Within HSE06 + SOC, Al0.5625Ga0.4375P0.8125Sb0.1875/AlAs0.3125P0.375Sb0.3125 on GaAs(001) is found to have a conduction band offset E_c(AlAs₀.₃₁₂₅P₀.₃₇₅Sb₀.₃₁₂₅) − E_c(Al₀.₅₆₂₅Ga₀.₄₃₇₅P₀.₈₁₂₅Sb₀.₁₈₇₅) of -0.051 eV, a valence band offset E_v(Al₀.₅₆₂₅Ga₀.₄₃₇₅P₀.₈₁₂₅Sb₀.₁₈₇₅) − E_v(AlAs₀.₃₁₂₅P₀.₃₇₅Sb₀.₃₁₂₅) of -0.156 eV, a calculated band gap E_g of Al₀.₅₆₂₅Ga₀.₄₃₇₅P₀.₈₁₂₅Sb₀.₁₈₇₅ of 1.634 eV and a calculated band gap E_g of AlAs₀.₃₁₂₅P₀.₃₇₅Sb₀.₃₁₂₅ of 1.427 eV.
ScSi (001) [Cmcm] on a Gd₂O₃ (110) [Ia3̄] substrate was studied in r2SCAN+rVV10, where its shortest interfacial contact distance equals 1.99 Å and its interface dipole equals 2.17 eV.
Within dielectric-dependent PBE0, the Al₀.₅Ba₀.₅O₀.₇₆N₀.₃₃/GaN insulator-semiconductor interface (remark: a learned potential made the glass) is found to have a calculated gate dielectric bandgap of 3.385 eV.
an IrTc gate electrode on Al₂O₃ was studied in r²SCAN (remark: a learned potential made the glass; this method failed a lab check: effective work function on HfO₂), where its EWF equals 4.564 eV.
Within r²SCAN, lanthanum impurity on the Ti site at the C49 TiSi₂(010)/Si₀.₅Ge₀.₅(001) interface (1.62×10¹⁴/cm²) (remark: a lone dopant may differ; an idealized interface; this method failed its lab check) is found to have a Schottky barrier height for electrons of 0.33 eV and a SBH for holes of 0.26 eV.
Within r2SCAN+rVV10, a vertical WTeSe/W₀.₅Mo₀.₅S₂ heterostructure of monolayers is found to have a binding energy per unit area of 17.71 meV/Å², an interlayer distance of 3.479 Å and an interface dipole of -0.013 eV.
Within r2SCAN+rVV10 with HSE06 band edges, the V₂Se₉ (110) [C2/c]/Rb₂HgO₂ (001) [I4/mmm] heterointerface is found to have a valence band offset E_v(V₂Se₉) − E_v(Rb₂HgO₂) of 0.18 eV and a conduction band offset E_c(V₂Se₉) − E_c(Rb₂HgO₂) of -1.68 eV.
Ge (111) [Fd3̄m] on a Th₃N₄ (0001) [R3̄m] substrate was studied in r2SCAN+rVV10, where its shortest interfacial contact distance equals 1.88 Å.